compound & symmetry & functional & root-mean-square band velocity at E$_{F}$ [10⁵ m/s] & plasma energy along the a direction [eV] & unscreened plasma frequency along b [eV] & intraband plasma frequency for c-axis polarisation [eV] \\
\hline
rhombohedral AlB & R-3m & DFT (r2SCAN) & 14.68 & 9.90 & 9.90 & 9.59 \\
Rh4Zn3Sb & Im-3m & DFT (r2SCAN) & 6.13 & 4.17 & 4.17 & 4.17 \\
cubic TaTi$_{3}$C$_{4}$ & Pm-3m & DFT (r2SCAN) & 7.15 & 5.21 & 5.21 & 5.21 \\
orthorhombic VYB$_{4}$ & Pbam & DFT (r2SCAN) & 2.76 & 1.41 & 1.73 & 2.24 \\
delta-TaN & Fm-3m & DFT (r2SCAN) & 11.00 & 10.51 & 10.51 & 10.51 \\
orthorhombic WErC$_{2}$ & Pnma & DFT (r2SCAN) & 4.48 & 2.59 & 3.84 & 3.42 \\
orthorhombic Ir$_{2}$Sr$_{2}$Ge & Immm & DFT (r2SCAN) & 4.68 & 5.13 & 4.25 & 1.88 \\
tetragonal Cr$_{5}$B$_{3}$ & I4/mcm & DFT (r2SCAN) & 3.10 & 4.19 & 4.19 & 4.76 \\